{"formula": "Ba₂ZrTiO₆", "sg": "P4/mmm", "case": "uniaxially strained by +3% along [001]", "xc": "rigid-ion Morse (force field)", "V/N [Å^3/atom]": 14}
{"formula": "InAlO₃", "sg": "Pm3̄m", "case": "under an applied pressure of 8 GPa", "xc": "r²SCAN", "V/N [Å^3/atom]": 10}
{"formula": "Mo₂AlN₃", "sg": "P3̄m1", "case": "under an applied pressure of 1.5 GPa", "xc": "GGA-PBEsol", "V/N [Å^3/atom]": 9}
{"formula": "AlIn5As6", "sg": "Cm", "case": "-3% uniaxial strain along [010]", "xc": "GGA-PBEsol", "V/N [Å^3/atom]": 27}